Calculated properties

* ZrSiO4 (space group I4_1/amd), defect pair of an Al dopant on a Si site and a P dopant on a Si site (Al_Si–P_Si), charge +1, spin 1/2, about Cs symmetry, nucleus: Al with 4 O at 1.71 to 1.81 Å, part of the defect, 1.81 Å from the atom with the most spin: r2SCAN on HSE06 geometries (remark: the sign means little, as η is near 1) ²⁷Al nuclear quadrupole coupling constant (NQCC) -11.9 MHz
* α-Al2O3 (space group R-3c), defect pair of a C dopant on an O site and an Y dopant on an Al site (C_O–Y_Al), charge 0, spin 1, about C1 symmetry, nucleus: Al with 5 O at 1.85 to 2.03 Å and 1 C at 1.93 Å, 1.93 Å from the atom with the most spin: r2SCAN on HSE06 geometries ²⁷Al nuclear quadrupole coupling constant (NQCC) -11.9 MHz, spin density integrated over the atom's Voronoi cell 0.005 electrons
* wurtzite AlN (space group P6_3mc), defect pair of a Hf dopant on an Al site and a Hf dopant on an Al site (Hf_Al–Hf_Al), charge +1, spin 1/2, about Cs symmetry, nucleus: Al with 4 N at 1.85 to 1.90 Å, 3.24 Å from the atom with the most spin: HSE06 hybrid DFT ²⁷Al nuclear quadrupole coupling constant (NQCC) -3.71 MHz, η 0.31, spin density integrated over the atom's Voronoi cell 0.007 electrons, integrated s spin density inside the atomic PAW sphere 0.001 electrons, site-projected net spin of p character (PAW sphere) 0.002 electrons, d-orbital spin population in the atom's PAW sphere 0.001 electrons
* HfZrO4 (space group Pc), defect pair of an Al dopant on a Zr site and a Si dopant on a Hf site (Al_Zr–Si_Hf), polar orthorhombic phase, Hf and Zr in alternate (001) planes, charge 0, spin 1/2, about C1 symmetry, nucleus: Al with 6 O at 1.91 to 2.12 Å, part of the defect, 4.34 Å from the atom with the most spin: r2SCAN on HSE06 geometries (remark: a lower, rearranged state exists) ²⁷Al nuclear quadrupole coupling constant (NQCC) 3.14 MHz, spin density integrated over the atom's Voronoi cell 0.000 electrons
* 3C-SiC, defect pair of an Al dopant on a Si site and a B dopant on a Si site (Al_Si–B_Si), 3C polytype, charge -1, spin 1/2, about Cs symmetry, nucleus: Al with 4 C at 1.96 to 2.12 Å, part of the defect, 2.12 Å from the atom with the most spin: r2SCAN on HSE06 geometries ²⁷Al nuclear quadrupole coupling constant (NQCC) 11.3 MHz, spin density integrated over the atom's Voronoi cell 0.055 electrons
* alpha-quartz GeO2 (space group P3_121), defect pair of an Al dopant on a Ge site and a P dopant on a Ge site (Al_Ge–P_Ge), charge +1, spin 1/2, about C1 symmetry, nucleus: Al with 4 O at 1.69 to 1.85 Å, part of the defect, 1.85 Å from the atom with the most spin: HSE06 hybrid DFT (remark: HSE06, which gave the structure, may spread the hole too far; the sign means little, as η is near 1) ²⁷Al nuclear quadrupole coupling constant (NQCC) -13.3 MHz, η 0.92
* ferroelectric orthorhombic HfO2, defect pair of an Al dopant on a Hf site and a Si dopant on a Hf site (Al_Hf–Si_Hf), charge 0, spin 1/2, about C1 symmetry, nucleus: Al with 5 O at 1.86 to 1.95 Å, part of the defect, 1.95 Å from the atom with the most spin: DD-PBE0 on HSE06 geometries (remark: a lower, rearranged state exists; the electron may be partly the host's own) ²⁷Al nuclear quadrupole coupling constant (NQCC) -4.43 MHz, spin density integrated over the atom's Voronoi cell -0.009 electrons